Computed values

With revTPSS, we obtain for MnReRh4Al6 (space group I4/mmm) (remark: doubtful: it includes the strain energy of another functional's geometry) an energy of mixing ΔE_mix (reference states: MnRh2Al3 and ReRh2Al3, both in space group P4/mmm) of -26.45 meV per atom.